First-principles data

Ge/MgS on Ge(110) by HSE06 with spin–orbit coupling -> valence band offset (Ge relative to MgS) 3.317 eV, calculated Eg(Ge) 0.716 eV, calculated Eg(MgS) 4.534 eV
O substituting for C at the TiC(111)/4H-SiC(0001) interface, 3.05×10¹⁴ per cm² by HSE (remark: a lone dopant may differ; an idealized interface; the same calculation in r2SCAN failed its lab check on Si and Ge) -> segregation energy from bulk 4H-SiC -3.46 eV, dopant energy at the interface relative to that in bulk TiC 0.68 eV, impurity energy difference between bulk TiC and bulk 4H-SiC, E(TiC) − E(4H-SiC) -4.14 eV, ΔΦBn (doped − undoped) -0.11 eV
Er₃Si₅ on Si(100), with Zn segregated at the interface by r2SCAN with HSE06 band edges (remark: this method failed its lab check; 4f levels left out) -> ΦBn 0.12 eV, ΦBp 0.99 eV
largely disordered RhTi electrode on a-HfO₂ by r²SCAN (remark: a learned potential made the glass) -> work function Φ of the detached electrode 3.659 eV, work of separation W_sep without relaxation 3.948 J/m2
Ba₃V₂O₈(0001) [R3̄m] deposited on La₂O₃(0001) [P3̄m1] by r2SCAN+rVV10 -> work of interfacial separation 0.66 J/m2, d_min (film–substrate) 2.51 Å, dipole-induced potential shift at the interface -1.74 eV
WSi₂ on O-terminated diamond(111) by r2SCAN with HSE06 band edges (remark: this method failed its lab check) -> ΦBn 2.47 eV, ΦBp 2.83 eV
monolayer PtTeSe stacked on monolayer MoSTe by r2SCAN+rVV10 with HSE06 band edges (remark: unreliable, as it has next to no gap; this method failed a lab check: barrier for holes) -> valence band offset (MoSTe relative to PtTeSe) 0.670 eV
ZrH₂(101) [I4/mmm] deposited on LaCd(100) [Pm3̄m] by r2SCAN+rVV10 -> work of interfacial separation 1.76 J/m2, d_min (film–substrate) 2.42 Å, contact potential Vc 1.02 eV
4H SiC(101̄0)/Ca₂Sn(100) [Pnma] stack by r2SCAN+rVV10 with HSE06 band edges -> valence band offset (SiC relative to Ca₂Sn) -1.83 eV, conduction band offset (SiC relative to Ca₂Sn) 0.94 eV
CdCo on amorphous ZrO2 by r²SCAN (remark: a learned potential made the glass) -> work function Φ of the detached electrode 3.872 eV, work of separation W_sep without relaxation 0.483 J/m2
BeTe(110) [F4̄3m] deposited on Ga₂AsP(100) [P4̄m2] [zincblende (110)], lattice match 3 by r2SCAN+rVV10 -> work of separation (WoS) 0.61 J/m2, closest approach of atoms across the junction 2.17 Å, dipole-induced energy shift at the interface -0.23 eV
LaGaO₃(100) covered by Rh(111) by r2SCAN+rVV10 with HSE06 band edges -> ΦBn 2.34 eV
Te(101̄0) [P3₁21]/ThSe₂(101) [Pnma] stack by r2SCAN+rVV10 with HSE06 band edges -> valence band offset (Te relative to ThSe₂) 1.17 eV, conduction band offset (Te relative to ThSe₂) 0.53 eV
Mo₅Si₃(100) [I4/mcm] deposited on RuSi(100) [P2₁3] by r2SCAN+rVV10 -> d_min (film–substrate) 2.42 Å, dipole-induced potential shift at the interface -0.46 eV
Lu₅Si₃ on AlGaAs₂(001) by r2SCAN with HSE06 band edges (remark: this method failed its lab check) -> ΦBn 0.60 eV, ΦBp 1.14 eV
HoS(100) [Fm3̄m]/Ga₂O₃(100) [C2/m] interface by r2SCAN+rVV10 with HSE06 band edges (remark: this method failed a lab check: a barrier's change between two metals on one substrate; 4f levels left out) -> ΦBn -0.24 eV, ΦBp 4.40 eV
single-layer PdS₂ contacted by VTe₂ by r2SCAN+rVV10 -> ideal work of separation (unrelaxed) 0.292 J/m2, height of the monolayer above the substrate surface 3.305 Å, work function Φ of the contact 4.799 eV, sheet-induced vacuum level shift 0.111 eV
TeO₂(101) [P4₁2₁2] deposited on Cs₂P₃(001) [Fmmm] by r2SCAN+rVV10 -> work of interfacial separation 0.34 J/m2, d_min (film–substrate) 2.92 Å, dipole-induced potential shift at the interface 1.80 eV
Sr₀.₅Pb₀.₅Zr₀.₂₅Ge₀.₇₅O₃/CaZrₓSn₁₋ₓO₃ (x = 0.5) heterojunction, strained to SrTiO₃ (001) by a dielectric-dependent hybrid with spin–orbit coupling (remark: this method failed a lab check: barrier for electrons) -> conduction band offset (CaZr₀.₅Sn₀.₅O₃ relative to Sr₀.₅Pb₀.₅Zr₀.₂₅Ge₀.₇₅O₃) 1.810 eV
ZrC on InAlAs2(110) by r²SCAN -> specific interfacial energy 0.31 J/m2
RuAl on Si(111) by r2SCAN with HSE06 band edges (remark: this method failed its lab check) -> ΦBn 0.67 eV, ΦBp 0.45 eV
NaCl(100) [Fm3̄m]/MgSe(100) [Fm3̄m] stack by r2SCAN+rVV10 with HSE06 band edges -> valence band offset (NaCl relative to MgSe) -3.59 eV, conduction band offset (NaCl relative to MgSe) 0.56 eV
amorphous Pr0.7La0.3O0.91N0.39 on GaN by r2SCAN with hybrid band edges (remark: a learned potential made the glass; this method failed a lab check: barrier for electrons; 4f levels left out) -> electron barrier height 0.372 eV
Zr₃Cu₄Si₂ on SiGe(110) by r²SCAN -> specific interfacial energy 0.71 J/m2
a-BLaO₃/GaN stack by r2SCAN with hybrid band edges (remark: a learned potential made the glass; this method failed a lab check: barrier for electrons) -> electron barrier height 2.406 eV
substitutional Be on Ge or Si sites at the Ge/Si(001) interface, 1.69×10¹⁴ per cm² by r²SCAN -> solute energy relative to the main interface site (Ge site, second atomic layer on the Ge side) 0.00 eV, energy on the substitutional site in the interior of Ge relative to the main interface site -0.24 eV
IrSn₂ on O-terminated diamond(100) by r²SCAN -> specific interfacial energy -0.89 J/m2
crystalline MoZr electrode on a-ZrO₂, with 4.5 interfacial O atoms per nm² by r²SCAN (remark: a learned potential made the glass; this method failed its lab check) -> eWF 3.882 eV
RuGa on Ge(111) by r2SCAN with HSE06 band edges (remark: this method failed its lab check) -> ΦBn 0.66 eV, ΦBp -0.01 eV
Pd(111) on Ta2C(01−12) (anti-CdI2 structure) by r2SCAN+rVV10 -> interfacial spacing d 1.79 Å
Fm-3m CoSi2(111) on I41/a CaMoO4(112) by r2SCAN+rVV10 (remark: this method failed a lab check: work of separation) -> work of interfacial separation 1.00 J/m2
P21/c La2SiO5(010) on P42/mnm IrO2(110) by r2SCAN+rVV10 (remark: an idealized interface; this method failed its lab check) -> inverse interface capacitance 1/Ci (ions relaxed) 0.2 m²/F, additional equivalent oxide thickness (EOT) including ionic relaxation 0.1 Å